monoclinic LaYNb2O8 [C2], hafnium substitutional on niobium (site 2 of 2), 1 of 4 replaced by DFT (r2SCAN) (remark: doubtful: it includes the strain energy of another functional's geometry) → substitution energy E_sub 0.73 eV
cubic Sr2MgReO6 [Fm-3m], sulfur substitutional on oxygen, 1 of 24 replaced by DFT (PBE) → substitution energy E_sub 3.78 eV
antifluorite lithium oxide, sodium substitutional on lithium, 1 of 16 replaced by DFT (PBE) → substitution energy E_sub 1.65 eV
Nb2CAs MAX phase [P63/mmc], bismuth substitutional on arsenic, 1 of 8 replaced by MACE-MPA-0 (machine-learned potential) → substitution energy E_sub 1.93 eV
cubic Rh2Bi [Fm-3m], germanium substitutional on bismuth, 1 of 8 replaced by DFT (r2SCAN) → substitution energy E_sub -1.31 eV
Pt3Se4Te2 [P3m1], Bi substituting for Te (site 1 of 2), 1 in 8 by PBE+D3(BJ) → substitution energy E_sub 0.12 eV
rhombohedral Al2AsSb [R3m], magnesium substitutional on aluminum (next to 3 As and 1 Sb), 1 of 14 replaced by PET-OMat-S (machine-learned potential) → substitution energy E_sub -0.07 eV
trigonal Bi2TeSe [P3m1], sulfur substitutional on tellurium (site 3 of 3), 1 of 9 replaced by PBE+D3(BJ) → substitution energy E_sub -0.29 eV
orthorhombic pentatantalum trisilicide [Fmmm], arsenic substitutional on silicon (9-fold site), 1 of 12 replaced by DFT (PBEsol) → substitution energy E_sub 1.00 eV
CsCl-type nickel monoaluminide, platinum substitutional on nickel, 1 of 16 replaced by DFT (PBE) → substitution energy E_sub -0.52 eV
Cu2Al3 [I4/mmm], Ge substituting for Al (next to 8 Al and 4 Cu), 1 in 15 by PET-MAD-S 1.6 (machine-learned potential) → substitution energy E_sub 0.60 eV
hexagonal actinium nitride [P63mc], carbon substitutional on nitrogen, 1 of 24 replaced by r2SCAN+D3(BJ) (remark: doubtful: it includes the strain energy of another functional's geometry) → substitution energy E_sub 3.76 eV
tetragonal GaAlSb2 [P-4m2], zinc substitutional on gallium, 1 of 8 replaced by MACE-MPA-0+D3(BJ) (machine-learned potential) → substitution energy E_sub 0.31 eV
tetragonal Ba2ZrSnO6 [P4/mmm], antimony substitutional on tin, 1 of 4 replaced by SevenNet-l3i5+D3(BJ) (machine-learned potential) → substitution energy E_sub 0.81 eV
trigonal Ga4Se3S [P3m1], lead substitutional on gallium (site 2 of 4), 1 of 16 replaced by MACE-MPA-0 (machine-learned potential) (remark: doubtful: it includes the strain energy of another functional's geometry) → substitution energy E_sub 1.46 eV
tetragonal Ba2CuHgS4 [P4/mmm], selenium substitutional on sulfur (5-fold site), 1 of 16 replaced by DFT (PBEsol) → substitution energy E_sub 0.09 eV
ScGaO3 [R-3], Zn substituting for Sc, 1 in 8 by DFT (PBE) → substitution energy E_sub 6.99 eV
trigonal SiGe [P3m1], aluminum substitutional on silicon, 1 of 18 replaced by DFT (PBEsol) (remark: doubtful: it includes the strain energy of another functional's geometry) → substitution energy E_sub 0.40 eV
monoclinic ZrTi3Si8 [Cm], hafnium substitutional on titanium (site 2 of 2), 1 of 6 replaced by MACE-MPA-0 (machine-learned potential) → substitution energy E_sub 0.01 eV
LiAg2Ga [Fm-3m], Hg substituting for Ga, 1 in 8 by DFT (PBEsol) → substitution energy E_sub 0.40 eV
α-Ta2C [P-3m1], O substituting for C, 1 in 9 by MACE-MPA-0 (machine-learned potential) → substitution energy E_sub -0.89 eV
CrB-type nickel monoboride, copper substitutional on nickel, 1 of 12 replaced by DFT (PBEsol) → substitution energy E_sub 1.36 eV
trigonal Ge2SiC [P3m1], antimony substitutional on germanium (next to 1 C), 1 of 18 replaced by MACE-MPA-0 (machine-learned potential) → substitution energy E_sub 0.74 eV
rhombohedral Mg5Au [R32], copper substitutional on gold, 1 of 4 replaced by PET-OMAD-S (machine-learned potential) → substitution energy E_sub 1.40 eV
monoclinic HfZr2S2Se2Te2 [C2], tantalum substitutional on zirconium (site 1 of 2), 1 of 6 replaced by PET-OMAD-S (machine-learned potential) (remark: doubtful: it includes the strain energy of another functional's geometry) → substitution energy E_sub 1.80 eV
rock-salt hafnium carbide [Fm-3m], tungsten substitutional on hafnium, 1 of 16 replaced by DFT (PBE) (remark: doubtful) → substitution energy E_sub 1.77 eV
tetragonal SnSi5 [I-4m2], bismuth substitutional on tin, 1 of 5 replaced by DFT (PBEsol) → substitution energy E_sub 0.98 eV
monoclinic SnGe2O6 [C2/c], antimony substitutional on tin, 1 of 4 replaced by DFT (PBEsol) → substitution energy E_sub 1.74 eV
trigonal HfTeSe [P3m1], chlorine substitutional on selenium, 1 of 9 replaced by PET-MAD-S 1.6 (machine-learned potential) (remark: doubtful: it includes the strain energy of another functional's geometry) → substitution energy E_sub -0.40 eV
In2Ga3AlN6 [P3m1], P substituting for N (site 6 of 6), 1 in 24 by revPBE (remark: doubtful: it includes the strain energy of another functional's geometry) → substitution energy E_sub 1.55 eV
NbMoSSe3 [P3m1], As substituting for S (next to 3 Nb), 1 in 6 by PBE+D3(BJ) → substitution energy E_sub 2.18 eV
Al2GaBNP3 [Amm2], C substituting for N, 1 in 4 by DFT (r2SCAN) (remark: doubtful: it includes the strain energy of another functional's geometry) → substitution energy E_sub 2.55 eV